Simulation summary

At the DFT (r2SCAN) level, BaAg2SiTe2SSe (Cm, No. 8) (remark: doubtful: the cell and its end members may not have kept one structure) shows an E_mix (ref. BaAg2SiS3Se and BaAg2SiTe3Se, both Cm) of 13.43 meV atom⁻¹. According to SevenNet-0 (machine-learned potential), BaAg2SiTeS2Se (Cm) (remark: doubtful: the cell and its end members may not have kept one structure) has an E_mix (ref. BaAg2SiS3Se and BaAg2SiTe3Se, both Cm) of 6.383 meV atom⁻¹.